DFT results

## ThReB4 [Cmmm], +2% isotropic strain within the (001) plane
r2SCAN meta-GGA results
calculated energy gap: 0.00 eV